Calculated properties

titanium disilicide (Fddd, #70), P interstitial defect, most stable site, P takes a site of Si and pushes that atom out, P next to 5 Ti and 9 Si, host Si displaced off the lattice sites; r2SCAN; minimum P-Ti distance: 2.50 Å; minimum P-Si distance: 2.54 Å; P offset from the closest perfect-lattice Si position (a vacancy): 0.03 Å